Crystal & Space group & Theory & Remark & Result \\
\hline
tetragonal Y$_{2}$AuO$_{4}$ & I4/mmm & r²SCAN & - & real part of the relative permittivity at 633 nm 0.89; dielectric loss factor ε″ at 633 nm wavelength 0.24 \\
orthorhombic Ag$_{2}$AlF$_{5}$ & Immm & r²SCAN & - & K$_{0}$ 75 GPa \\
cubic CaYRh$_{4}$ & F$\bar{4}$3m & r²SCAN & - & density of states at the Fermi level 0.66 per eV per atom \\
hexagonal Sc$_{2}$(HPO$_{3}$)$_{3}$ & P6$_{3}$/m & r²SCAN & - & Sc 3d PDOS per atom integrated over occupied states 1.1; occupied Sc 3d band center relative to the valence band maximum -2.88 eV; H 1s PDOS per atom integrated over occupied states 1.1; occupied H 1s band center relative to the valence band maximum -3.24 eV; P 3p PDOS per atom integrated over occupied states 1.4; occupied P 3p band center relative to the valence band maximum -4.66 eV \\
hexagonal Y$_{3}$Ni$_{2}$PdIn$_{3}$ & P$\bar{6}$2m & r²SCAN & - & optical absorption per unit volume of a small spherical particle in water between 400 and 700 nm 16 μm²/μm³; optical absorption per unit volume of a small spherical particle in water between 700 and 1350 nm 6.8 μm²/μm³ \\
C10H9Mo2N3O8 & P-1 & r2SCAN+rVV10 & - & K$_{0}$ 23 GPa \\
Tm3FeSi3 & C2/m & r²SCAN & - & elastic constant C$_{11}$ 196 GPa; elastic constant C$_{12}$ 58.3 GPa; elastic constant C$_{13}$ 36.1 GPa; elastic constant C$_{22}$ 188 GPa; elastic constant C$_{23}$ 61.2 GPa; elastic constant C$_{33}$ 205 GPa \\
orthorhombic Sr$_{5}$CaMg$_{6}$ & Immm & r²SCAN & - & nearest-neighbour Ca–Mg distance 3.49 Å; nearest-neighbour Sr–Mg distance 3.56 Å \\
orthorhombic VRhIr$_{2}$ & Cmcm & r²SCAN & - & mean net atomic charge of V from Bader analysis 1.36 e; mean net atomic charge of Rh from Bader analysis -0.26 e; mean net atomic charge of Ir from Bader analysis -0.55 e \\
TaNi2TeSe & Pnma & r2SCAN+rVV10 & - & Te 5p PDOS per atom integrated over occupied states 4.2; Te 5p-band center vs. E$_{F}$ (occupied states) -3.92 eV; Se 4p PDOS per atom integrated over occupied states 4.5; Se 4p-band center vs. E$_{F}$ (occupied states) -3.91 eV \\
tetragonal Nb$_{3}$Au & P4/mmm & r²SCAN & - & ρλ along the worst axis 9.80 ×10⁻¹⁶ Ω m² \\
monoclinic La$_{6}$Cu$_{2}$Sn$_{7}$ & C2/m & r²SCAN & - & ⟨V$_{Bader}$⟩(La) 25.8 Å³; ⟨V$_{Bader}$⟩(Cu) 17.1 Å³; ⟨V$_{Bader}$⟩(Sn) 33.9 Å³ \\
monoclinic Y$_{2}$In$_{3}$PaTe$_{6}$ & C2/m & r2SCAN+rVV10 & - & mean atomic volume 34 Å^3/atom \\
Ge2I3Br & C2/m & r2SCAN+rVV10 & - & nearest-neighbour Ge–Br distance 2.78 Å; nearest-neighbour Ge–I distance 2.93 Å \\
monoclinic K$_{2}$U$_{2}$SnSe$_{6}$ & C2/m & r2SCAN+rVV10 & - & absolute local spin moment on U including SOC 1.90 μB; total spin mag. moment incl. SO coupling 3.77 μB per formula unit \\
cubic MgFeRhPt & F$\bar{4}$3m & r²SCAN & - & bare Drude plasma energy 4.73 eV; lowest plasmon energy 16.25 eV; plasmonic figure of merit −ε′/ε″ at 633 nm 0.00; solar absorptance α$_{s}$ (opaque) 42 %; luminous transmittance T$_{lum}$ for a 10 nm thin film 21 %; avg. Im ε$_{inter}$ for λ from 800 to 2500 nm 26 \\
MoPO4 & Cmcm & r2SCAN+U & - & hydrostatic pressure coefficient of the energy gap 23.8 meV/GPa; theoretical band gap volume deformation potential -2.52 eV; theoretical hydrostatic deformation potential of the lowest direct gap (dE/d ln V) -2.52 eV; volume scaling exponent of the magnetic moment 0.12; incompressibility K 106 GPa \\
cubic FeCoRuAl & F$\bar{4}$3m & r²SCAN & metallic, and in good metals electrons carry most of the heat & Pugh's ratio B/G 2.06; longitudinal elastic wave velocity (v$_{l}$) 6.46 km s⁻¹; sound velocity v$_{T}$ (shear mode) 3.51 km s⁻¹; average elastic wave velocity v$_{m}$ 3.91 km s⁻¹; Debye temperature 504 K; minimum phonon thermal conductivity 1.4 W/(m·K) \\
monoclinic V$_{5}$Al$_{2}$ & C2/m & r²SCAN & - & Drude plasma frequency 1.68 eV; root-mean-square Fermi velocity 1.68 ×10⁵ m/s; λ × ρ$_{0}$ 31.4 ×10⁻¹⁶ Ω m²; minimum plasma frequency 1.21 eV; Drude plasma energy (maximum over directions) 2.29 eV; product of resistivity and electron mean free path along the most favourable axis 17.5 ×10⁻¹⁶ Ω m² \\
C10H16N2O8 & P-1 & r2SCAN+rVV10 & - & G 7.9 GPa; Young's modulus E 21.1 GPa; Poisson ratio (ν) 0.34; crystallographic density D$_{x}$ 1.63 g/cm3; incompressibility K 19.3 GPa; universal anisotropy index A^U 3.1 \\
monoclinic Ca$_{2}$Hf$_{3}$O$_{8}$ & C2/m & r²SCAN & - & K$_{0}$ 126 GPa \\
monoclinic Rb$_{2}$BaZn$_{2}$Se$_{4}$ & C2/m & r2SCAN+rVV10 shifted to the HSE06 gap & - & theoretical absorption onset relative to the band gap 0.30 eV; photon energy at which the direct absorption coefficient reaches 10 μm⁻¹ 3.74 eV; direct absorption coefficient at 589 nm 0.00 per μm; maximum theoretical PV efficiency for a 0.5-micrometer-thick absorber (direct absorption only) 7.5 % \\
orthorhombic Mg$_{3}$CrN$_{4}$ & Pmn2$_{1}$ & r2SCAN shifted to the HSE06 gap & - & refractive index along the a axis at 589 nm 2.63; index of refraction for b-polarized light (589 nm) 2.60; refractive index n$_{c}$ at 589 nm 2.61 \\
Fr2Ga3 & I4/mmm & r2SCAN shifted to the HSE06 gap & - & theoretical absorption onset relative to the band gap 0.55 eV; photon energy at which the direct absorption coefficient reaches 10 μm⁻¹ 1.02 eV; direct absorption coefficient at 589 nm 72 per μm; maximum theoretical PV efficiency for a 0.5-micrometer-thick absorber (direct absorption only) 0.9 % \\